A Zn atom (bonded to 4 O; 3.86 Å from the defect) at an O vacancy holding one H (charge -1; as H on metal; the missing O was bonded to 1 In, 1 Ga and 1 Zn; nearest metals In at 1.5 Å, Ga at 1.7 Å, Zn at 1.9 Å, Zn at 3.4 Å and Zn at 3.4 Å) in a-InGaZnO4 at a low density of 5.24 g/cm³ was studied in LAK on r2SCAN geometries (remark: such values missed their lab check; a learned potential made the glass; metals trap two of the electrons, and in HSE06 such forms are almost never as stable as charge +1), where its quadrupole coupling C_Q of ⁶⁷Zn equals -22.6 MHz.